Computed values

Crystal & Space group & Method & Result \\
\hline
Ta$_6$Nb$_5$ & C2/m & r2SCAN & elastic stiffness constant C$_{46}$ -3.9 GPa \\
Y2Au2Sn & P4/mbm & r2SCAN & distance between nearest gold atoms 2.83 angstrom; d$_{NN}$(Y–Au) 2.94 angstrom; d$_{NN}$(Au–Sn) 3.10 angstrom \\
BaRuGe & P4/nmm & r2SCAN+rVV10 & mean Bader effective charge Q$_B$ of Ba 1.09 e; mean Bader effective charge Q$_B$ of Ru -0.57 e; mean Bader effective charge Q$_B$ of Ge -0.51 e \\
Ti$_2$CoIr & P4/mmm & r2SCAN & B$_0$ 202 GPa \\
orthorhombic Cu$_2$GeSe$_3$ & - & r2SCAN & optical reflectivity R at 450 nm 29 %; optical reflectivity R at 550 nm 29 %; optical reflectivity R at 633 nm 27 %; optical reflectivity R at 650 nm 27 % \\
La4RhPtAu2 & P2/m & r2SCAN & 5d-projected local density of states at the Fermi level per eV per lanthanum atom 0.59; 4f-projected local density of states at the Fermi level per eV per lanthanum atom 0.078; 4d-projected local density of states at the Fermi level per eV per rhodium atom 0.084; 5d-projected local density of states at the Fermi level per eV per platinum atom 0.055; 5d-projected local density of states at the Fermi level per eV per gold atom 0.029 \\
Y2RhIr & Fm-3m & r2SCAN & mean atomic volume 19.9 Å³/atom \\
CuFe(PO$_4$)$_2$ & P2$_1$/m & r2SCAN+U & mean atomic volume 12.0 Å³/atom \\
Cu3Au-type VIr$_3$ & - & r2SCAN & optical reflectivity R at 450 nm 71 %; optical reflectivity R at 550 nm 66 %; optical reflectivity R at 633 nm 66 %; optical reflectivity R at 650 nm 67 % \\
C$_{12}$H$_{10}$ClFN$_2$O$_2$ & P-1 & r2SCAN+rVV10 & 2p-projected electron count per C site in the occupied bands 2.6; occupied C 2p band centre relative to the VBM -5.20 eV; 1s-projected electron count per H site in the occupied bands 0.6; occupied H 1s band centre relative to the VBM -6.37 eV; 2p-projected electron count per O site in the occupied bands 4.8; occupied O 2p band centre relative to the VBM -3.76 eV \\
C$_{31}$H$_{34}$Co$_3$O$_6$P$_3$ & P1 & r2SCAN+rVV10 & E$_{hull}$ 220 meV/atom; cohesive energy 4.88 eV per atom; density 1.61 g/cc \\
CoNi$_4$Zn$_5$ & P4/mmm & r2SCAN & shear modulus G 69.2 GPa; E-modulus 182 GPa; Poisson ratio (ν) 0.31; density 8.82 g/cc; B 164 GPa; universal elastic anisotropy (A$_U$) 2.6 \\